r²SCAN+SOC gives Ge4Si3C (Pm) a density of states within about 0.4 eV of the Fermi level of 0.113 states/eV per atom.
BEEF-vdW gives Pt3Pd3Ag3In2Ga (Cmm2) a density of states within about 0.4 eV of the Fermi level of 0.318 states/eV per atom and an energy of mixing from PtPdAgGa and PtPdAgIn in the P4mm structure of 18.18 meV/atom.
vdW-DF-cx predicts that FeCu3Si6N6 (P-31m) has a density of states within about 0.4 eV of the Fermi level of 0.708 states/eV per atom.
r2SCAN gives Nb6Mn4CoPd (I4/mmm) a density of states within about 0.4 eV of the Fermi level of 0.925 states/eV per atom, a spin polarisation near the Fermi level of 12.25 % and a largest spin moment on one atom of 2.767 μB.
r²SCAN+SOC predicts that Y2Zr2PbSb (Imma) has a density of states within about 0.4 eV of the Fermi level of 0.740 states/eV per atom.
PBEsol gives Sn2Ge3C5Si2 (P1) a density of states within about 0.4 eV of the Fermi level of 0.035 states/eV per atom.
r2SCAN predicts that Sc6CoNi3Zn2 (I4mm) has a density of states within about 0.4 eV of the Fermi level of 0.636 states/eV per atom.
vdW-DF3-opt1 gives TiMoSi (Ima2) a density of states within about 0.4 eV of the Fermi level of 0.786 states/eV per atom and an energy of mixing from Ti2Si and Mo2Si in the I4/mcm structure of -59.80 meV/atom.
HISS gives TiNbRu2 (C2/m) a density of states within about 0.4 eV of the Fermi level of 0.497 states/eV per atom.
HSE06 gives CrPd2Ni3P3 (Amm2) a density of states within about 0.4 eV of the Fermi level of 0.304 states/eV per atom, a spin polarisation near the Fermi level of -8.79 %, a largest spin moment on one atom of 3.030 μB and an energy of mixing from PdNiP and CrNiP in the P-62m structure of 16.38 meV/atom.
HSE06+D3(BJ) predicts that HfZr3Se6Te2 (P3m1) (-1.5% biaxial strain in the (0001) plane) has a density of states within about 0.4 eV of the Fermi level of 0.159 states/eV per atom, an energy relative to the unstrained cell of 4.624 meV/atom and a mean in-plane stress, positive in tension of -2.080 GPa.
r²SCAN+SOC predicts that TaIr2Au (Immm) has a density of states within about 0.4 eV of the Fermi level of 0.601 states/eV per atom.
r²SCAN+SOC predicts that Ag10InSn (C2/m) (+1.5% equibiaxial strain in (001)) (remark: doubtful) has a density of states within about 0.4 eV of the Fermi level of 0.256 states/eV per atom.
WC predicts that HfTiB4 (P6/mmm) (superlattice with 1/1 periodicity) (remark: doubtful: the average over energy may be far from the value at the Fermi level itself, and can even change the other way) has a density of states within about 0.4 eV of the Fermi level of 0.126 states/eV per atom.
PBEsol predicts that ZnHg5Te6 (I222) has a density of states within about 0.4 eV of the Fermi level of 0.068 states/eV per atom.
r2SCAN gives BaMgGa3 (F222) a density of states within about 0.4 eV of the Fermi level of 0.334 states/eV per atom.
AM05 gives MnSi4 (I4/mmm) a density of states within about 0.4 eV of the Fermi level of 0.563 states/eV per atom, a spin polarisation near the Fermi level of -2.41 % and a largest spin moment on one atom of 0.079 μB.
SOGGA gives Ti2NbMo3 (Pm) a density of states within about 0.4 eV of the Fermi level of 0.920 states/eV per atom.
r2SCAN predicts that TaPTe (C2/m) has a density of states within about 0.4 eV of the Fermi level of 0.403 states/eV per atom and a highest zone-centre vibration of the computed cell of 330.9 cm⁻¹.
r²SCAN+D3(BJ) predicts that Ti4Ta4Se3S (I4mm) has a density of states within about 0.4 eV of the Fermi level of 0.533 states/eV per atom.
r²SCAN+SOC predicts that B2 VRu (Pm-3m) has a density of states within about 0.4 eV of the Fermi level of 1.568 states/eV per atom.
r2SCAN predicts that IrCo2Al2Ga (I4/mmm) has a density of states within about 0.4 eV of the Fermi level of 0.306 states/eV per atom, a spin polarisation near the Fermi level of 35.18 %, a highest zone-centre vibration of the computed cell of 398.5 cm⁻¹, a largest spin moment on one atom of 0.543 μB and an energy of mixing from IrCo2Al3 and IrCo2Ga3 in the P4/mmm structure of 13.39 meV/atom.
WC predicts that NbTa5C6 (P-3m1) has a density of states within about 0.4 eV of the Fermi level of 0.329 states/eV per atom.
HSE06 gives Ga4Al2SbAs5 (C2) a density of states within about 0.4 eV of the Fermi level of 0.284 states/eV per atom.